First-principles data

tetragonal HfCuAl5 (#123) was studied in r²SCAN, where its closest Cu–Al contact distance equals 2.48 Å, its nearest-neighbour spacing d(Al–Al) equals 2.74 Å and its closest Hf–Al contact distance equals 2.87 Å.

Within r²SCAN, tetragonal Sr2MnPt7P3 (#119) is found to have a bulk resistivity times mean free path along the axis where the product is largest of 149 ×10⁻¹⁶ Ω m² and a current spin polarisation P of 31 %.

monoclinic Na2LiCe3S6 (#12) was studied in r²SCAN, where its ΔHf equals -2.07 eV atom⁻¹.

Within r²SCAN, tetragonal Pt2PdAl (#127) is found to have a density of states at the Fermi energy including spin-orbit interaction of 0.76 per eV per atom.

Within r²SCAN + SOC, Li6HfTi2N6 (P-3) is found to have an energy separation of the spin-split valence bands of 0.00 meV, a spin-splitting coefficient αVB of 0.00 eV Å, a spin splitting of the conduction band of 0.00 meV and a conduction-band spin-splitting coefficient α of 0.00 eV Å.

orthorhombic Sc2PdZn3 (#69) was studied in r²SCAN, where its bulk resistivity times mean free path along the axis where the product is largest equals 21.6 ×10⁻¹⁶ Ω m².

Within r²SCAN, Na3Y3ZrS8 (R-3m) is found to have a calculated band gap of 2.23 eV.

Within r²SCAN+rVV10, monoclinic C12H16S2 (#7) is found to have a V/N of 9.3 Å³ per atom.

tetragonal NaTlZn2F6 (#123) was studied in r²SCAN shifted to the HSE06 gap, where its direct absorption onset at α = 1 μm⁻¹ equals 5.56 eV, its calculated absorption onset relative to the band gap equals 0.33 eV, its direct absorption onset at α = 10 μm⁻¹ equals 5.63 eV, its direct absorption coefficient at 589 nm equals 0.00 per μm and its ideal solar conversion efficiency of a 0.5 micron thick PV cell without phonon-assisted absorption equals 0.0 %.

LaRu2Si2N (I4/mmm) was studied in r²SCAN, where its V/N equals 16.0 Å³ per atom.

AlGeSe (R-3m) was studied in r²SCAN+rVV10, where its number of electrons in occupied 3p states per Al atom equals 1.6, its number of electrons in occupied 4s states per Ge atom equals 1.2, its DOS-weighted average of E − E_VBM over occupied Ge 4s states equals -8.99 eV, its number of electrons in occupied 4p states per Ge atom equals 2.9, its DOS-weighted average of E − E_VBM over occupied Ge 4p states equals -3.22 eV and its number of electrons in occupied 4p states per Se atom equals 4.6.

Within r²SCAN+U, rhombohedral CaWF6 (#148) is found to have a μ_W of 0.96 Bohr magnetons.